Task: estimate the PBEsol on r²SCAN+rVV10 geometries result for a wurtzite Al0.67Sc0.33N(0001) film sandwiched between two Pt(111) electrodes under short-circuit boundary conditions (8 cation planes thick, ordered alloy with zigzag chains of the rarer cation, fcc Pt strained to fit the film, abrupt single-domain model, polarized from bottom to top, with one N vacancy in the layer of cation plane 3 from the bottom, one per 55 Å², neutral cell) (remark: not checked against measurements).
Answer: uncorrected E_form per vacancy with μ set by N2 at 0 K 3.52 eV